Simulation summary

With transition-state theory on optB88-vdW//r²SCAN+rVV10, we obtain for the reaction Ru(cymene)(chd·H)* + H2 → RuH(cymene)* + chd·H2 on methylated amorphous SiO2 (a model of SiOCH), with 2.8 Si-CH3 and 1.4 OH per nm², carrying the product of O-H* + Ru(cymene)(chd) → O-Ru(cymene)(chd·H)* (1.45 nm² slab cell, gas phase at 10 Pa) (remark: not checked against measurements; a higher saddle may lie on the way; a lower path may exist; one patch of a glass that a learned potential made; the slab may have a lower form) an Arrhenius activation energy E_a with the adsorbed state as initial state, T = 250 °C of 0.71 eV, a log10 of the rate constant from the adsorbed state in s⁻¹ at 250 °C of 4.8, a log10 of the reverse rate constant in s⁻¹ at 250 °C of 7.1 and a log10 of the fraction of impinging molecules that react at 250 °C of -7.9.